Computed values

At the DFT (r2SCAN) level, a nickel atom occupying an aluminum lattice site (Ni_Al) in alpha-Al2O3 (in its lowest form at each charge) (remark: not checked against measurements) shows a relaxation volume ΔV_rel of the -1 charge state, Fermi energy at the valence band edge of 4.5 Å³ and a ΔV_rel (q = -1, EF = EC) of -3.5 Å³.
According to harmonic transition-state theory on rev-vdW-DF2, the formation of SiI2* and iPr-amd* from SiI2N(C(CH3)(NCH(CH3)2))(CH(CH3)2)* on the NiSi(111) surface terminated by Ni and Si atoms (iPr-amd: N,N'-diisopropylacetamidinate) (remark: this method missed its lab check on barriers; the surface itself rearranges; a bond is so stretched that an adsorbate may be little more than its pieces; close to its periodic image, so may depend on the cell's size; further bonds break past the saddle) has a log10 of the reverse rate constant in s⁻¹ at 300 °C, per site at unit coverages of -0.5.
At the HSE06 (partly with r2SCAN force constants) + T-matrix and Boltzmann transport level, a ruthenium atom occupying a silicon lattice site (Ru_Si) in zinc-blende GeSi (F-43m) (ordered model, neutral, 1e20 defects/cm³) (remark: the same calculation in r2SCAN missed its lab check; from a small supercell, whose images affect the defect strongly; the real, disordered material conducts heat much less well) shows a relative reduction in κph (300 K) of 58 % and a defect contribution to the thermal resistivity at 300 K of 10 m K/kW.
At the r2SCAN+rVV10 level, charge-compensated Be-doped tetragonal Hf0.5Zr0.5O2 (P42/nmc) with Be on 6.25% of cation sites and vacancies on 3.12% of O sites (stress-free, one quasi-random Hf15Zr15Be2O62 cell) (remark: not checked against measurements) shows a mean electronic dielectric constant of 4.77.
According to PBEsol ΔSCF on r2SCAN+rVV10 geometries, a Cl atom (in Cl4Si2; bonded to Si; one of 4 alike) of the adsorbed product of the step O-H* + O-Si(SiCl3)Cl2* → (O)2Si(SiCl3)Cl* + HCl (earlier: Si2Cl6 binds at O-H and loses Cl as HCl; SiCl3 = trichlorosilyl) on amorphous InGaZnO4 bearing 6.9 OH groups per square nanometer (coverage 0.86 per nm²) (remark: not checked against measurements; one small patch, and a learned potential made the glass; the surface is metastable, as it has a lower form; the product may have lower forms) has a Cl 2p3/2 core-level shift (CLS) from the line of Cl bound to Si in gas-phase Si2Cl6 of -1.31 eV.
At the DFT-LDA level, charge-compensated Ga-doped tetragonal ZrO2 (P42/nmc) with Ga on 12.5% of cation sites and vacancies on 3.12% of O sites (clamped to the polar phase's (001) plane at -2% biaxial strain, in its own lowest orientation, one quasi-random Zr28Ga4O62 cell) (remark: the same calculation in r2SCAN+rVV10 missed its lab check; the tetragonal cell is distorted, and is tetragonal only on average) shows a direction-averaged clamped-strain static permittivity of 27.1, a static ε33^S/ε0 (axis 3 along both the film normal and the fourfold axis) of 24.0, an ε_min^S (static, smallest principal value) of 23.9, an intermediate principal clamped static permittivity ε^S of 27.4 and a largest principal static εr at constant strain of 30.0.
At the ωB97X-D3(BJ) level, gaseous SnH2Ph⁺ (singlet, cation of: dihydrido(phenyl)tin) shows a Hirshfeld atomic charge of Sn of 0.82 e, a Hirshfeld charge on each terminal H atom bonded to the central Sn of -0.01 e and a Hirshfeld charge on the phenyl ligand of 0.21 e.
At the r2SCAN+rVV10 level, SO2 adsorbed on hydroxylated monoclinic ZrO2(-111), with 4.5 bridging OH per nm² (coverage 0.75 per nm², intact) (remark: not checked against measurements; a bond of the surface opens) shows an adsorption energy, negative when adsorption is favourable of -1.87 eV.
According to HSE06 on r2SCAN+rVV10 geometries, a freestanding (001)-oriented film of TiO2 in the α-PbO2 structure (Pbcn, 3 cation layers thick) (indexed on a 4.5 × 5.5 × 4.9 Å cell, bare) (remark: not checked against measurements; the k-mesh can miss a band edge) has an EA (bulk band edge, mean of both faces) of 4.00 eV.
According to DFT (r2SCAN), an aluminum interstitial defect (Al_i) in 4H-SiC (in the lowest form on its migration path) (remark: a rival form or path lies close; not checked against measurements) has a relaxation volume ΔV_rel of the +1 charge state, Fermi energy at the valence band edge of 14.3 Å³ and a ΔV_rel (q = +1, EF = EC) of 14.7 Å³.
At the rev-vdW-DF2 level, the reaction Ni(acac)2* → Ni(acac)* + acac* on Al/Ni-terminated NiAl(110) precovered with 1.8 acac per nm² (1.64 nm² cell, acac: acetylacetonate) (remark: DFT didn't follow the whole path) shows a nickel-oxygen distance in the activated complex (bond being broken) of 2.75 Å, an abs(ν_imag) at the TS, rigid slab of 61 cm⁻¹, a net Bader charge of the adsorbate at the transition state of -1.84 e and a ZPVE correction to the forward barrier height of -0.02 eV.
At the ωB97M-V//ωB97X-D3(BJ) level, dissociative electron attachment to gas-phase InCl2(OSiH3) forming SiH3O⁻ and InCl2 (remark: not checked against measurements) shows an Eth (thermochemical, 0 K) of 0.48 eV.
According to PBEsol (partly with r2SCAN force constants) + T-matrix and Boltzmann transport, Y on Sn's site in rutile SnO2 (P42/mnm) (charge -1, no free-carrier scattering, 1e20 defects/cm³) (remark: the same calculation in r2SCAN missed its lab check on dopants that give free carriers) has a mean phonon-defect scattering rate at 1.5 THz (mass perturbation only) of 0.062 ns⁻¹, a mean phonon-defect scattering rate at 2 THz (mass perturbation only) of 0.23 ns⁻¹, a mean phonon-defect scattering rate at 3 THz (mass perturbation only) of 2.5 ns⁻¹, a mean phonon-defect scattering rate at 4 THz (mass perturbation only) of 8.1 ns⁻¹, a mean phonon-defect scattering rate at 6 THz (mass perturbation only) of 7.2 ns⁻¹ and a mean phonon-defect scattering rate at 8 THz (mass perturbation only) of 11 ns⁻¹.
At the LC-ωPBE-D3(BJ)/SMD//B3LYP-D4 level, H2SO4-promoted Si–O hydrolysis in water of Si(CH3)3-OSiH3 (a cluster model of low-k organosilicate glass) (3 further explicit waters, etchant at 1 mol/L, its parts already together, associative path) (remark: this method missed its lab check) shows a Gibbs free energy of the reactant complex relative to the separated reactants at 25 °C of 23.9 kJ/mol, a Gibbs free energy of the first transition state (Si-O bond formation and H transfer) relative to the separated reactants at 25 °C of 91.4 kJ/mol, a G_rel of the intermediate (adduct, 25 °C, separated reactants as reference) of 85.7 kJ/mol, a G(TS2) − G(separated reactants) for Si–O bond breaking with H transfer at 25 °C of 86.8 kJ/mol and a Gibbs free energy of the product complex relative to the separated reactants at 25 °C of 35.4 kJ/mol.
At the r2SCAN+rVV10 level, the band of the up-and-down vibration of H bonded to three Ru (2 modes per cell) at the reacting site after the step H2 → H* + H* (H2 dissociates at a bond to H) on bare Ru(0001) surface (1.0 nm² cell) (remark: such values missed their lab check in r2SCAN+rVV10; the product may have lower forms) shows a mean harmonic wavenumber weighted by IR intensity of 1120 cm⁻¹ and a harmonic frequency with H replaced by D of 792 cm⁻¹.
According to RPBE on rescaled r2SCAN geometries, a free-standing (001) nanofilm (thickness 1.07 nm) of orthorhombic TiSi2 (Fddd) (with a the shortest axis and c the longest, 5 atomic layers, with 5.1 F atoms/nm² adsorbed in an ordered layer on the top face) (remark: this method missed its lab check on elements' work functions) has an electron work function W, mean of the top and bottom sides of 4.62 eV.
At the hybrid DFT (HSE06) level, a carbon interstitial defect (C_i) in diamond cubic Si (in its lowest form at each charge) shows a relaxation volume ΔV_rel of the +1 charge state, Fermi energy at the valence band edge of 9.4 Å³, a ΔV_rel (q = +1, EF = EC) of 6.6 Å³, a minimum dE_f/dε over defect orientations for biaxial tensile strain in the (001) plane, q = +1, EF at the VBM of -150 meV/%, a largest (most positive) strain derivative of the formation energy among defect orientations, (001) biaxial tension, charge state +1, Fermi level at the valence band maximum of 82 meV/%, a rate of change of the formation energy with uniaxial-stress tensile strain along [110], q = +1, Fermi energy at the valence band edge, lowest value over orientations of -70 meV/% and an upper limit over orientations of the formation energy vs. tensile strain slope, uniaxial stress along [110], charge +1, Fermi energy at the valence band edge of 92 meV/%.
At the B2GP-PLYP-D3(BJ)//ωB97X-D3(BJ) level, the gas-phase dissociative electron attachment e⁻ + CoF3 → CoF2⁻ + F (remark: not checked against measurements; spin-contaminated) shows an Eth (thermochemical, 0 K) of 1.10 eV.
According to HSE06-D3(BJ) on r2SCAN+rVV10 geometries, one N atom on free-standing pristine monolayer 1H-WS2 (remark: r2SCAN+rVV10 missed the one such barrier measured; bonds of the sheet break open; the atom probably desorbs more easily than it passes; a lower state that displaces an atom of the sheet isn't counted; partly strain, at r2SCAN+rVV10's lattice constant) has a barrier to pass through the sheet from its deepest site of 1.41 eV.
According to r2SCAN+rVV10, wurtzite GaN with Er on 41.7% of the cation sites (stress-free, one quasi-random Ga28Er20N48 cell, uniform polarization reversal through the layered hexagonal structure) (remark: not checked against measurements) has a polarization switching barrier of 184.4 meV per formula unit, a total energy change on polarization reversal with the dopant configuration frozen of -7.3 meV per formula unit and a Ps along c (ΔP/2) of 102.5 μC/cm².
At the r2SCAN ΔSCF on r2SCAN+rVV10 geometries level, a surface Si atom (bonded to 3 Co and 2 Si, and to F of the adsorbate; 0.1 Å below the adsorbate-free surface's top heavy atom) beside reacted MoF6 (split into F4Mo (on Co and Si) and 2 × F (on Si)) on clean Si-Co-Si trilayer-terminated CoSi2(111) (coverage 0.91 per nm²) (remark: its lab check passed, but had no case like this; other products may be lower) shows a BE(Si 2p3/2) relative to the Fermi edge with single-line experimental calibration of 100.06 eV, a Si 2p3/2 CLS relative to the substrate component of 0.67 eV, an initial-state Si 2p3/2 chemical shift referenced to the substrate signal of 0.46 eV and a final-state contribution to the Si 2p3/2 core-level shift relative to the substrate peak of 0.21 eV.
At the r2SCAN+rVV10 on rescaled PBEsol geometries level, B-steps, running along a close-packed direction with triangular microfacets, on the (111) surface of ScAl3 (L12 structure, unreconstructed, one layer high, from the vicinal (221) surface with terraces 8.3 Å wide, second lowest-energy edge termination in PBEsol at midway chemical potentials, whose least coordinated atom is Al with 7 neighbours, with 0.33 fewer Sc atoms per period than the crystal and its terraces would have) (remark: such dipoles came out smaller than the few measured ones) shows a step dipole per period along the edge (positive values lower the work function) of 0.297 D.
At the harmonic transition-state theory on r2SCAN+rVV10//rev-vdW-DF2 level, the reaction Mo(NH3)(Cp)* → Mo(Cp)* + NH3* on Mo/N-terminated β-Mo2N(001) (remark: the same calculation in rev-vdW-DF2 missed its lab check on barriers; the program warned about an electronic state) shows a log10 of the reverse rate constant in s⁻¹ at 300 °C, per site at unit coverages of 5.8.
At the RPBE//r2SCAN+rVV10 level, the etch step (*O)3Si(SH) + HF(g) + H2O(g) → (*O)2SiF(SH) + *OH + H2O(g) (HF breaking the Si-O back bond, with H2O as the proton's relay) on α-cristobalite SiO2(101) slab terminated by 4.9 single Si–OH groups per nm² of surface (1.63 nm² cell) (remark: not checked against measurements; a better way to the gas may need less) shows a desorption energy E_des of the volatile product of 0.22 eV.
According to ωB97M-V/SMD//B3LYP-D4, the intermediate in the aqueous cleavage of the Si-Si bond of SiH3-SiH3 (a cluster model of silicon) by water (helped by F⁻) (3 further explicit waters, etchant at 1 mol/L, direct path with no adduct; at this point: with the bond broken and a new group on the center) has a net atomic charge of the silicon centre from intrinsic atomic orbitals of 1.01 e, an IAO charge on the leaving Si of -0.24 e and a Wiberg bond order (WBO) of the new silicon–oxygen bond of 0.75.
According to PBEsol on r2SCAN geometries, Co on N's site in HfN (Fm-3m) (remark: not checked against measurements) has a defect formation energy of dissolved Co, chemical potentials set by bulk Co and N2 of 5.31 eV.
At the ωB97X-D3(BJ) level, the saddle point for the gas-phase BCl3 + (CH3)2NNH2 → BCl2NHN(CH3)2 + HCl protonolysis reaction (singlet path) shows a modulus of the imaginary frequency ω‡ of 769 cm⁻¹ and a net charge of the first reactant fragment from Hirshfeld population analysis of -0.30 e.
According to binary-encounter-Bethe (BEB) theory on Hartree-Fock orbitals with an ωB97M-V threshold, gaseous SnCl(OEt) (name: chloro(ethoxo)tin) (remark: not checked against measurements) has a total electron impact ionisation cross-section at 10 eV of 0.0212 Å², a total electron impact ionisation cross-section at 12 eV of 0.416 Å², a total electron impact ionisation cross-section at 15 eV of 1.97 Å², a total electron impact ionisation cross-section at 20 eV of 5.13 Å², a total electron impact ionisation cross-section at 30 eV of 9.51 Å² and a total electron impact ionisation cross-section at 50 eV of 13.0 Å².
According to DFT (PBEsol), molybdenum cluster (n = 4) on a bare RuO2(110) substrate (lowest heaped or upright form) (remark: the slab's magnetism may be an artefact) has a min. d(Mo–Mo), intracluster of 2.31 Å, a closest contact with a surface O atom of 1.91 Å, a Bader charge transfer from the cluster to the support (positive when the cluster loses electrons) of 3.05 e, a total Hirshfeld spin moment of the cluster of 0.0 μB and a cluster–substrate binding energy excluding the relaxation of the detached cluster (positive = bound) of 14.70 eV.
According to rev-vdW-DF2//r2SCAN+rVV10, the reaction O-H* + In(acac)3 → O-In(acac)2* + Hacac (first ligand exchange) on hydroxylated bixbyite In2O3(111), with 3.4 bridging OH per nm² (1.78 nm² cell) (remark: not checked against measurements) has an adsorption energy prior to reaction, negative for binding of -1.48 eV, a net reaction energy including product desorption, from separated reactants to separated products of -0.33 eV, an E_rxn at the most stable site found (separated products vs. separated reactants) of -0.99 eV, a reaction energy ΔE, separated reactants → adsorbed products (before desorption) of -1.29 eV and a desorption energy E_des (gaseous product) of 0.95 eV.
According to HSE06-D3(BJ) on r2SCAN+rVV10 geometries, one Se atom on defective freestanding ML h-BN (single V_B) (remark: barely checked against measurements) has an E_ads at the preferred site (vs. isolated atom, > 0 if bound) of 5.93 eV and an energy relative to an adatom on the pristine sheet (at its deepest site) of -5.45 eV.
According to ωB97X-D3(BJ), the formation of OsO3(OH)Cl from OsO4 and HCl via gas-phase addition has a distance in the product between the formerly bonded H and Cl atoms of 2.21 Å, a Mayer bond order (MBO) of the cleaved H–Cl bond in the product of 0.05, a length of the newly formed Os–Cl bond in the product of 2.41 Å, a Mayer bond order of the product's new osmium–chlorine bond of 0.78, a length of the newly formed H–O bond in the product of 0.97 Å and a Mayer bond order of the product's new hydrogen–oxygen bond of 0.93.